DFT results

1. Si2CGe (P3m1), (11-20) surface, 6.8 Å film: WC (remark: doubtful: the gap is so narrow that the bands may be crossed or inverted) computed minimum vertical band gap 0.468 eV